{"formula": "NbCo2Zn", "sg": "Fm-3m", "case": "+2.4% equibiaxial strain in (001)", "xc": "PET-OMat-S (machine-learned potential)", "remark": "without LO-TO splitting", "highest-frequency Γ mode without LO–TO splitting [cm-1]": 222}